Al2 Ga1 S3 in C2/m, monoclinic
functional: r2SCAN+D3(BJ)
average distance from Ga to its 4 nearest neighbors: 2.387 Å
average distance from Al to its 4 nearest neighbors: 2.355 Å

Al3 Ga1 P4 S12 Se4 in P1, triclinic
functional: r2SCAN
average distance from Ga to its 4 nearest neighbors: 2.330 Å

Ga2 In2 S1 Se3 in Pm, monoclinic
functional: r2SCAN+D3(BJ)
average distance from Ga to its 4 nearest neighbors: 2.470 Å

Al1 B2 Ga5 In2 P10 in Cm, monoclinic
functional: PBEsol
average distance from Ga to its 4 nearest neighbors: 2.335 Å
average distance from Al to its 4 nearest neighbors: 2.344 Å